Calculations on K2NiF4-type FeK2F4 with r2SCAN+rVV10 yield a net magnetization of 0.00 Bohr magnetons per atom. With DFT (r2SCAN), we obtain for Hg4Ag2Gd (I4/mmm, #139) a net magnetization of 0.00 Bohr magnetons per atom. Calculations on Sn3Sc4S12 (P2/m, #10) with DFT (r2SCAN) yield a net magnetization of 0.00 Bohr magnetons per atom. With r2SCAN+rVV10, we obtain for Be2LiCsO3 (Cm, #8) a net magnetization of 0.00 Bohr magnetons per atom. With DFT (r2SCAN), we obtain for GdRu3Si2 (P6/mmm) a net magnetization of 1.00 Bohr magnetons per atom. Calculations on Zn3NiSr6 (C2/m, #12) with DFT (r2SCAN) yield a net magnetization of 0.00 Bohr magnetons per atom. Calculations on V2KO4 (Pmmn, #59) with r2SCANh yield a net magnetization of 0.43 Bohr magnetons per atom. With DFT (PBE), we obtain for AlCuF6 (P21/c, #14) a net magnetization of 0.00 Bohr magnetons per atom.